DFT results

GGA-PBEsol run on YScRuAg (space group P4mm), neutral Y interstitial, 32-atom cell finished: DOS near EF (about ±0.4 eV) = 0.587 states/eV per atom
GGA-PBEsol run on GeSi5 (space group P2/c), neutral Si-on-Ge antisite, 48-atom cell, Ge-rich finished: E_f = 0.0 eV